Computed values

formula	symmetry	case	method	remark	result
clean (0001) surface of hexagonal La2O3	-	N atom (bonded to 2 C and Hf, and to La of the surface; one of 3 alike) of intact adsorbed Hf(NMe2)4, coverage 0.83 × 10¹⁴ cm⁻²	r2SCAN+rVV10	-	smallest bonded N–C distance 1.45 angstrom; N-C bond length (max) 1.46 angstrom; length of the N–Hf bond 2.13 angstrom; adsorbate–surface N–La bond length 2.78 angstrom; height along the surface normal, measured from the adsorbate-free slab's topmost heavy atom 2.2 angstrom
polar Pca2₁ ZrO2 containing In on 6.25% of cation sites together with compensating O-site vacancies on 1.56% of O sites	-	+2% biaxially strained (111) film, disorder represented by a single Zr30In2O63 SQS, concerted polarization flip via Pbcm as the oxygens pass between cations from one side of their plane to the other	r2SCAN+rVV10	this method missed its lab check; real films switch at far lower fields	ideal coercive field from the steepest point of the switching energy profile, forward 15.4 MV/cm; intrinsic coercive field from the maximum slope of the switching path, backward 16.1 MV/cm
amorphous ZrO2	-	reaction Zr-O + CH3OH → Zr-OCH3 + H-O of one molecule with one Zr-O bond, at one 2.01 Å bond picked for a low transition state, with the attacked Zr bonded to 7 O, and the leaving O to 2 Zr at an angle of 150° to the bond, before the molecule comes	r2SCAN+rVV10	a learned potential made the glass	QTAIM charge of the attacked Zr center 2.67 e; atoms-in-molecules (AIM) net charge of the leaving oxygen -1.24 e
WSi2 (C11b), (114)[1-10] symmetric tilt GB, Co on W site	-	W substitutional site, 1.1 Å off the boundary plane, 1 solute/0.82 nm²	r²SCAN	not checked against measurements	bulk-to-segregation-site energy difference for the solute, substitutional in bulk WSi2 as reference (negative = exothermic segregation) -1.81 eV
β-Si3N4 (0001) slab with 6.0 surface NH2 and 6.0 surface NH per square nanometer	-	etch step (*N)2(*NH)Si(NH2) + HF(g) + HF(g) → (*N)2(*NH)SiF + HF(g) + NH3(g) (HF replacing NH2, with a second HF as the proton's relay), 1.50 nm^2 surface supercell	ωB97M-V//r2SCAN+rVV10 with a CCSD(T) cluster correction	r2SCAN+rVV10 missed its lab check on barriers; a higher saddle may lie on the way; the saddle covers only a later part of the step	energy barrier from the adsorbed state 1.15 eV
amorphous mixed oxide of indium, gallium and zinc in the atomic proportions 3:2:1	-	O atom (neighbours Ga at 1.85 Å (which has 4 O), Zn at 1.86 Å (4 O), In at 2.06 Å (5 O); 2.32 Å from the defect) at an O vacancy (charge +2; the missing O was bonded to 1 In, 2 Ga and 1 Zn; nearest metals In at 2.3 Å, Zn at 2.4 Å, Ga at 2.6 Å, Ga at 2.7 Å and Ga at 3.1 Å)	HSE06 on r2SCAN geometries	such values missed their lab check; a learned potential made the glass	¹⁷O quadrupole coupling constant (C_Q) 5.19 MHz; η_Q 0.34
amorphous SiO2 with 2.1 OSiMe3 and 2.1 OH per nm²	-	Hf atom (bonded to 4 I, and to 2 O of the surface) of intact adsorbed HfI4, coverage 0.69 per nm²	PBEsol ΔSCF on r2SCAN+rVV10 geometries	its lab check passed, but had no case like this; one small patch, and a learned potential made the glass; the surface is metastable, as it has a lower form; its calibration, in a metal, may not carry over; less sure for a transition metal in a compound	BE(Hf 4f7/2) relative to E_vac of the surface prior to adsorption (single-line experimental calibration) 21.29 eV
β-Ga2O3	C2/m	F on O's site next to Fe on Ga's site, charge +1, spin 5/2, on the O site with 3 Ga at a mean 1.91 Å and the Ga site with 6 O at a mean 2.00 Å, about C1 symmetry, nucleus: Fe with 5 O at 1.93 to 2.10 Å and 1 F at 2.19 Å, part of the defect and with the most spin	r2SCAN on HSE06 geometries	transition-metal guests' couplings missed their lab check; the orbital term is left out, and may be large	⁵⁷Fe Fermi contact coupling -15.6 MHz; anisotropic ⁵⁷Fe hyperfine coupling constant b (A∥ = a + 2b) 0.18 MHz
baddeleyite-type HfO2	-	In–Nb complex (InHf–NbHf), overall spin moment 0 μB when the defect charge is 0, 1 μB when it is -1	HISS	such values missed their lab check	reorganization energy in charge state 0, from the optimized geometry of charge state -1 1.00 eV; S (q = 0, from the q = -1 geometry) 15; effective phonon energy ħΩ in charge state 0, along the 0/-1 configuration coordinate 60 meV; reorganization energy in charge state -1, from the optimized geometry of charge state 0 1.02 eV; S (q = -1, from the q = 0 geometry) 16; effective phonon energy ħΩ in charge state -1, along the 0/-1 configuration coordinate 58 meV
amorphous ternary oxide containing indium and gallium in a mole ratio of 1 to 2	-	Ga atom (bonded to 4 O; 1.91 Å from the defect) at an O vacancy (charge +2; the missing O was bonded to 2 Ga; nearest metals Ga at 1.9 Å, Ga at 2.7 Å, Ga at 2.8 Å, In at 2.8 Å and Ga at 3.1 Å)	r²SCAN	not checked against measurements; a learned potential made the glass; without the cell's charged background, about 0.2 eV higher per unit of positive charge; with the core hole its sign may differ	ΔE_B(Ga 1s, initial state) with respect to the pristine-film Ga average -0.34 eV; Ga 1s binding energy shift without final-state effects, relative to the same atom in the absence of the defect 0.10 eV
HfB2	P6/mmm, #191	migration of the C interstitial, highest-energy TS for 3D migration, C coordination: 2 B + 2 Hf	r²SCAN	-	lower local-mode energy ħω_⊥ of carbon transverse to the path (frozen host) 81 meV; higher C vibrational frequency ħω normal to the jump path in a rigid host lattice 124 meV
zincblende SiC	-	Cr at the Si position (CrSi), overall spin moment 1 μB when the defect charge is +1, 2 μB when it is 0	r²SCAN	such values missed their lab check	full width at half maximum of the emission band at 0 K for electron capture at charge +1 0.40 eV